Calculated properties

Crystal  Space group  Case  Functional  Result  expt.
GeSi4  R3m, no. 160  -2% axial strain in the [0001] direction  GGA-PBE  energy relative to the unstrained structure 4.534 meV/atom; stress along the uniaxial loading direction (positive for tension) -3.430 GPa  -
FeCo2  P-6m2, no. 187  biaxial ε_∥ = +1.2%, (0001) plane  GGA-PBEsol  unit-cell edge length a 2.472 Å; unit-cell edge length c 12.03 Å; density 9.062 g/cm^3; mean NN distance 2.449 Å; minimum distance from Co to its nearest neighbors 2.434 Å; first-shell Co bond distance (max.) 2.487 Å  -
NiO  P4/nmm, no. 129  -  r²SCAN+rVV10  density of states N(E) averaged over approximately E_F ± 0.2 eV 0.615 states/eV per atom  -
CdI2  -  freestanding sheet, both in-plane lattice constants changed by +1%  GGA-PBE  calculated direct band gap 2.666 eV  -
Sn2Pt2S4Te3Se  -  freestanding sheet, uniaxially strained by +4.5% along a shortest lattice vector  GGA-PBEsol  unit-cell edge length a 7.501 Å; lattice parameter b 13.31 Å; mean NN distance 2.525 Å; vertical distance between the top and bottom atoms 3.521 Å; minimum distance from Te to its nearest neighbors 2.662 Å; first-shell Te bond distance (max.) 2.921 Å  -
Ge2Bi2Te5  R3m, no. 160  -  AM05  calculated energy band gap 0.23 eV  -
FeSi-type CoSi  -  -  PET-OMat-S (machine-learned potential)  cell volume per atom 10.9 Å^3/atom  -
Fe3AlC  Pm-3m, no. 221  fixed Ti3AlC cell  GGA-PBEsol  density of states N(E) averaged over approximately E_F ± 0.2 eV 1.145 states/eV per atom; spin polarization ratio near the Fermi energy -63.74 %; largest local magnetic moment (spin contribution) 2.182 μ_B  -
cubic RbCdF3  Pm-3m  -  LDA+U  bulk modulus K 75 GPa  bulk modulus 61.4 GPa (perovskite (cubic), 298 K, adiabatic, ultrasonic pulse)
TlInP2  P4/mmm, no. 123  -  MACE-MPA-0 (machine-learned potential)  cell volume per atom 24.8 Å^3/atom  -
Li2VNbO6  R-3, no. 148  -  CHGNet 0.3.0 (machine-learned potential)  lowest ω_opt(Γ) (< 0 if imaginary) -230.2 1/cm  -
3C-AlN  -  -  PBE+D3(BJ)  orientationally averaged electronic relative permittivity ε_r,∞ 4.593; long-wavelength index of refraction (isotropic average) 2.143; birefringence (n_e − n_o) 0.000  electronic permittivity 4.2 (zinc blende); AlN (P63mc): refractive index 2.15 (infrared)
Ba2GdRuO6  C2/m, no. 12  -  PBE+U  cell volume per atom 15.2 Å^3/atom  -
InGa3Se4  Cm  +0.8% biaxial strain in the (100) plane  r²SCAN+D3(BJ)  unit-cell edge length a 16.38 Å; lattice parameter b 3.845 Å; unit-cell edge length c 6.676 Å; density 5.105 g/cm^3; mean NN distance 2.481 Å; minimum distance from Ga to its nearest neighbors 2.448 Å  -
Zr2Mo2InTe8  Imm2, no. 44  +1% biaxial strain parallel to (001), zero out-of-plane strain  MACE-MPA-0 (machine-learned potential)  energy relative to the unstrained structure 1.646 meV/atom; avg. in-plane stress (+ = tension) 0.884 GPa  -
WVO4  Cmmm  +2.4% uniaxial strain along [100]  GGA-PBE  density of states N(E) averaged over approximately E_F ± 0.2 eV 0.437 states/eV per atom; spin polarization ratio near the Fermi energy 51.28 %; largest local magnetic moment (spin contribution) 1.660 μ_B; energy relative to the unstrained structure 9.349 meV/atom; stress along the uniaxial loading direction (positive for tension) 11.75 GPa  -
ZrWMo  Imma  +0.5% biaxial strain in the (001) plane  vdW-DF-C09  density of states N(E) averaged over approximately E_F ± 0.2 eV 0.508 states/eV per atom; energy relative to the unstrained structure 0.801 meV/atom; avg. in-plane stress (+ = tension) 1.368 GPa  -
MnHg2S3  I-4m2  -  HSE  largest local magnetic moment (spin contribution) 4.167 μ_B  -
Ba2ScTaO6  Pmm2  -  GGA-PBEsol  CBM effective mass 0.47 m₀  -
AlB5N6  R32, no. 155  +0.8% axial strain in the [11-20] direction  GFN1-xTB (tight binding)  CBM effective mass 1.26 m₀  -
ZrMo5N6  C2/m, no. 12  -  GGA-PBE  cell volume per atom 10.5 Å^3/atom  -
T′-Pr2CuO4  I4/mmm  +1% biaxial strain in the (001) plane  MACE-MPA-0 (machine-learned potential)  energy relative to the unstrained structure 2.788 meV/atom; avg. in-plane stress (+ = tension) 3.107 GPa  -
Li3Cr2Zn3  P4mm, no. 99  -  LDA  density of states N(E) averaged over approximately E_F ± 0.2 eV 0.544 states/eV per atom; spin polarization ratio near the Fermi energy -18.09 %; largest local magnetic moment (spin contribution) 3.778 μ_B  -
KLaTi2O6  Amm2, no. 38  -  GW (G₀W₀@PBE)  calculated energy band gap 3.52 eV  -